## bare (0001) face of alpha-phase Al2O3, reaction Al* + TaF5(g) → [1 Ta in Al's place, with 2 F adsorbed]* + AlF3(g) at a top Al atom (originally bonded to 3 O), A = 1.37 nm² per surface cell
r2SCAN+rVV10 results
remark: not checked against measurements
reaction energy for the conversion step: -1.60 eV